At the r2SCAN+rVV10 level, H2S adsorbed on fluorinated bixbyite In2O3(111) with 10.1 F per nm² (coverage 0.56 per nm², intact) (remark: one of several forms of this termination; a bond of the surface opens) shows a length of the shortest adsorbate-to-surface S-In bond of 2.61 Å, a smallest H-acceptor separation among adsorbate-donated S-H···F hydrogen bonds of 1.63 Å and a largest S-H bond length change upon adsorption of 0.056 Å.